{"formula": "triclinic Cs3Ga3V4O16", "sg": "P-1, #2", "xc": "r2SCAN", "effective mass of electrons at an angle of 7° to the crystallographic b axis [mₑ]": 2.1, "effective mass mn* for electrons 4° away from the a axis [mₑ]": 10, "electron effective mass at 4° from the normal to the ab plane [mₑ]": 41}